First-principles data

Calculations on a Zn atom (neighbours O at 1.84, 1.98 and 2.02 Å; nearest metal Ga at 2.76 Å; 1.71 Å from the defect) at an O vacancy (charge +1; the missing O was bonded to 1 Ga and 3 Zn; nearest metals Ga at 1.7 Å, Zn at 1.7 Å, Zn at 2.2 Å, Zn at 2.6 Å and Zn at 2.9 Å) in a-InGaZnO (In:Ga:Zn = 1:1:4) with LAK on r²SCAN geometries (remark: a learned potential made the glass; this form is never the stable one in HSE06) yield a net s spin on the atom (in its PAW sphere) of 0.000 electrons, a net p spin on the atom (in its PAW sphere) of 0.027 electrons and a net d spin on the atom (in its PAW sphere) of 0.029 electrons.
With DFT-PBEsol, we obtain for a 5-atom Cu cluster on bare MgO(100) (lowest form found, unreacted with the surface) (remark: the same calculation in r2SCAN+rVV10 missed its lab check) a binding energy per atom against isolated adatoms (positive if bound) of 1.27 eV, an energy to detach one atom as an isolated adatom of 1.70 eV, an energy per atom relative to the bulk metal of 1.58 eV, a binding energy per atom against free atoms (positive if bound) of 2.50 eV and an energy to split into adsorbed clusters of 3 and 2 atoms of 1.93 eV.
With detailed balance with unit sticking on rev-vdW-DF2, we obtain for Al(CH3)F2 on the (211) surface of rhodium (remark: this method missed its lab check on binding energies; some starts fell apart, so it may be short-lived) a log10 of the desorption rate constant in s⁻¹ (200 °C) of -2.3, a log10 of the desorption rate constant in s⁻¹ (300 °C) of 1.0 and a log10 of the desorption rate constant in s⁻¹ (400 °C) of 3.3.
With r²SCAN on r²SCAN+rVV10 geometries, we obtain for intact adsorbed InMe3 on hydroxyl-covered (0001) face of alpha-Al2O3 bearing 15.3 bridged OH groups per square nanometre (coverage 0.73 per nm²) a shift of the vacuum level by the adsorbate (relative to the adsorbate-free surface) of 0.49 eV.